DFT results

[a learned potential] amorphous Ga₁₂Ge₂₀Se₆₈: density = 4.194 g/cm³, number density = 32.98 atoms/nm³, mean coordination = 2.714
[r2SCAN+rVV10] amorphous Y₂O₃-doped HfO₂ (19 mol% Y₂O₃) (remark: a learned potential made the glass): density = 8.214 g/cm³, Young's modulus = 144 GPa, mean coordination of the cations = 6.54, mean bond length = 2.180 Å, formation energy = -3.79 eV/atom
[r2SCAN+rVV10] amorphous In₀.₈₁Zn₀.₁₂Al₀.₀₇O₁.₄₄ (remark: a learned potential made the glass): density = 6.560 g/cm³, Young's modulus = 106 GPa, mean coordination of the cations = 5.37, mean bond length = 2.123 Å, formation energy = -1.85 eV/atom
[a learned potential] amorphous Ga₁₂Ge₂₃Sb₂₄Se₄₁: density = 5.120 g/cm³, number density = 35.57 atoms/nm³, mean coordination = 3.207
[r2SCAN+rVV10] amorphous La₂O₃-Al₂O₃-Ta₂O₅-TiO₂ (19.8 mol% TiO₂, 15.3 mol% Al₂O₃ and 15.3 mol% Ta₂O₅, balance La₂O₃) (remark: a learned potential made the glass): density = 6.111 g/cm³, Young's modulus = 96.6 GPa, mean coordination of the cations = 6.31, mean bond length = 2.284 Å, formation energy = -3.55 eV/atom
[r2SCAN+rVV10] amorphous SiO₂-Al₂O₃ (31.6 mol% Al₂O₃, balance SiO₂) (remark: a learned potential made the glass): density = 2.583 g/cm³, Young's modulus = 82.3 GPa, mean coordination of the cations = 4.19, mean bond length = 1.711 Å, formation energy = -3.04 eV/atom
[r2SCAN+rVV10] amorphous B₀.₅Si₀.₅OxNy (N/(N+O) = 0.45) (remark: a learned potential made the glass): density = 2.293 g/cm³, Young's modulus = 96.2 GPa, mean coordination of the cations = 3.46, mean bond length = 1.569 Å, formation energy = -1.87 eV/atom
[a learned potential] amorphous Si₀.₈₂Y₀.₁₈O₁.₉₁: density = 2.675 g/cm³, number density = 67.36 atoms/nm³, mean coordination of the cations = 4.369
[r2SCAN+rVV10] amorphous Si51Y19B18Al12 oxynitride with 18% N (remark: a learned potential made the glass): density = 3.098 g/cm³, Young's modulus = 97.6 GPa, mean coordination of the cations = 4.25, mean bond length = 1.820 Å, formation energy = -2.73 eV/atom
[r2SCAN+rVV10] amorphous In₂O₃-ZnO-HfO₂ (31.8 mol% HfO₂ and 27.4 mol% In₂O₃, balance ZnO) (remark: a learned potential made the glass): density = 7.266 g/cm³, Young's modulus = 106 GPa, mean coordination of the cations = 5.30, mean bond length = 2.097 Å, formation energy = -2.29 eV/atom
[r2SCAN+rVV10] amorphous Ta₂O₅-Al₂O₃ (49 mol% Al₂O₃, balance Ta₂O₅) (remark: a learned potential made the glass): density = 5.857 g/cm³, Young's modulus = 98.7 GPa, mean coordination of the cations = 5.03, mean bond length = 1.887 Å, formation energy = -3.08 eV/atom
[r2SCAN+rVV10] amorphous Y₂O₃-Al₂O₃-ZrO₂ (27.6 mol% ZrO₂ and 24.1 mol% Al₂O₃, balance Y₂O₃) (remark: a learned potential made the glass): density = 4.777 g/cm³, Young's modulus = 119 GPa, mean coordination of the cations = 5.88, mean bond length = 2.172 Å, formation energy = -3.66 eV/atom